## Cl-terminated Si(100)-(2×1), one Cl per dimer atom, etch step (*Ge)2(*GeCl)SiCl + Cl2(g) → (*Ge)2SiCl2 + *GeCl2 (Cl2 breaking the Si-Ge dimer bond; Ge in place of three of the site's Si neighbours), 1.18 nm^2 surface supercell
r2SCAN+rVV10 results
remark: not checked against measurements
energy of adsorption before the reaction step (negative if bound): -0.18 eV
reaction energy from the separated reactants to the product: -1.40 eV
energy change of reaction from isolated reactants to product, best site found: -1.47 eV

## hydroxylated α-cristobalite SiO2(101) with 4.9 single silanols per nm², reaction O-H* + SiH(NMe2)3 → O-SiH(NMe2)2* + HNMe2 (first ligand exchange), periodic surface cell, 1.63 nm²
ωB97M-V//r2SCAN+rVV10 with a CCSD(T) cluster correction results
remark: not checked against measurements
energy of adsorption before reaction, with negative values for bound states: -0.98 eV
reaction energy from separated reactants to separated products: -1.19 eV
reaction energy excluding product desorption (separated reactants to adsorbed products): -1.53 eV
product desorption energy: 0.33 eV